Computed values

We ran r²SCAN on Sc5MgRu4 (P4/mmm) and found that its K_0 is 100 GPa.
When Al2 C1 Ru1 Ta3 (Fd3̄m) is calculated with r²SCAN, the K_0 is 243 GPa.
We ran r2SCAN+rVV10 on Ba2SbAs (Cm) and found that its K_0 is 34 GPa.
When thenardite-type Ag₂SO₄ is calculated with r²SCAN, the K_0 is 69 GPa.